First-principles data

formula	space group	case	method	remark	result
gaseous Ge(CH2tBu)Cl3	-	name: trichloro(neopentyl)germane	PBE0-D3(BJ)//ωB97X-D3(BJ)	not checked against measurements	vertical IE 10.25 eV; adiabatic electron affinity (AEA) 1.26 eV; anion vertical detachment energy 3.04 eV
gas-phase ion-pair formation e⁻ + IrCp(PMe3) → IrCp⁻ + PMe3⁺ + e⁻	-	-	B2GP-PLYP-D3(BJ)//ωB97X-D3(BJ)	not checked against measurements	thermochemical reaction threshold ΔE(0 K) 9.68 eV
[Al(H2O)6]³⁺(aq) + H2PO2⁻(aq) ⇌ [Al(H2PO2)(H2O)5]²⁺(aq) + H2O	-	ligand, in any protonation state: hypophosphite	ωB97M-V/C-PCM//B3LYP-D4 with no outer waters	the same calculation in ωB97M-V/SMD missed its lab check	common logarithm of the equilibrium binding constant at 25 °C 21.3
aqueous deprotonation reaction [ZnCl(H2O)5]⁺ → [ZnCl(OH)(H2O)2] + H⁺ + 2 H2O	-	-	ωB97M-V/SMD//B3LYP-D4 with 12 explicit outer waters plus a DLPNO-CCSD(T) correction found without them	the same calculation in ωB97M-V/SMD missed its lab check; the method's mean absolute error on like measurements is 1.9 log units	pKa value at 25 °C 4.5
reaction cyclo[C(CH2CH3)(SiCl)CHCHCHCH]* → cyclo[C(CH2CH3)(Si)CHCHCHCH]* + Cl* on Si-terminated CoSi2(111)	-	-	optB88-vdW//rev-vdW-DF2	the same calculation in rev-vdW-DF2 missed its lab check; the saddle has no imaginary mode on a rigid slab; a lower path, on which other bonds change too, may exist; the barrier may be too low, as DFT didn't follow the whole path	energy barrier for the surface reaction from the adsorbed initial state 0.94 eV
zinc-blende BP	F-43m	Ti on B's site	r²SCAN with HSE06 band edges + a polaron self-interaction correction	this method missed its lab check on levels	0–0 transition energy for hole capture starting from charge state 0 1.28 eV; lattice relaxation energy for hole capture by the 0 charge state 0.22 eV; mean energy of the phonons coupled to hole capture by a centre of charge 0 41 meV; Huang–Rhys factor S (lower bound, hole capture, q = 0) 5.4; classical hole capture barrier from the configuration coordinate diagram (initial charge 0) 1.27 eV; emission FWHM at 300 K for hole capture in charge state 0 0.28 eV
gaseous SbH2Et	-	name: ethyldihydridoantimony	ωB97M-V//ωB97X-D3(BJ)	-	positive-ion energy change on relaxing from the neutral's geometry -0.47 eV
hexagonal GaN	-	Ga-site Na	HSE06	-	shortest Na–N separation, defect charge +1 2.20 Å; Δr(Na) from the lattice site, q = +1 0.02 Å; shortest Na–N separation, defect charge 0 2.20 Å; Δr(Na) from the lattice site, q = 0 0.06 Å; shortest Na–N separation, defect charge -1 2.18 Å; Δr(Na) from the lattice site, q = -1 0.03 Å